Calculations on La$_{2}$PtCuAl$_{4}$ in Amm2, no. 38 with HSEsol yield an average volume per atom of 20.4 A^3/atom.